Simulation summary

| Crystal | Case | Functional | Remark | Result |
|---|---|---|---|---|
| α-quartz O₂Si | P-for-Si substitution adjacent to an O vacancy, net spin 0 μB at charge +1 and 1 μB at charge 0, in a metastable form at charge 0 | hybrid DFT (HSE06) | from an extrapolated curve; such values missed their lab check | reorganization energy in charge state 0, from the optimized geometry of charge state +1 2.32 eV; Huang–Rhys factor S for relaxation in charge state 0 from the geometry of charge state +1 85 |
| amorphous InGaZnO₄ (a-InGaZnO₄) | O atom (bonded to 2 In, 1 Ga and 1 Zn; 3.61 Å from the defect) at interstitial H (charge -1; as a hydroxyl; nearest metals Zn at 2.3 Å, Ga at 2.3 Å, In at 2.6 Å, Ga at 2.7 Å and Ga at 3.2 Å) | LAK on r2SCAN geometries | such values missed their lab check; a learned potential made the glass; it may ionize in a larger cell; metals trap two of the electrons, and in HSE06 such forms are almost never as stable as charge +1; includes a lasting rearrangement of the glass | ¹⁷O quadrupole coupling constant (C_Q) -2.26 MHz |